Computed values

formula, space group, theory, remark, excess enthalpy over a mechanical mixture of F-43m HfAuAgZn and F-43m ZrAuAgZn [meV/atom]
Hf2ZrAu3Ag3Zn3, #44, r2SCAN+D3(BJ)-ATM, doubtful: it includes the strain energy of another functional's geometry, -0.416